Simulation summary

IrO2 (110) with a Ta (110) overlayer by r2SCAN+rVV10 (remark: this method failed its lab check) => ideal work of separation (W_sep) 5.04 J/m², W_adh (upper limit 2 × metal surface energy) 5.04 J/m², contact angle 40 deg